Computed values

According to LAK ΔSCF on r2SCAN geometries, an O atom (neighbours Zn at 1.93 Å (which has 4 O), Zn at 1.98 Å (5 O), Ga at 2.07 Å (6 O), In at 2.11 Å (6 O)) in amorphous InGaZnO4 (cooled at 270 K/ps) (defect-free, quenched sample 1) (remark: not checked against measurements; a learned potential made the glass) has an O 1s core-level shift (CLS) from the mean O binding energy in the pristine film of 0.54 eV.